{"formula": "tetragonal Ge3 Sn1", "sg": "P-4m2", "case": "neutral native Sn interstitial (Sn_{i}), 32-atom supercell, Ge-rich conditions", "xc": "r²SCAN", "remark": "doubtful: it includes the strain energy of another functional's geometry", "ΔEf [eV]": 3.40}
{"formula": "GeTe (germanium telluride)", "case": "Sb incorporated on the Ge sublattice (Sb_{Ge}) in a sheet, 25% Sb doping", "xc": "PBE", "z_max − z_min of the atomic positions [Å]": 2.954, "average nearest-neighbor distance at the 3-coordinate dopant site [Å]": 2.999, "relative change in area per atom [%]": 5.621}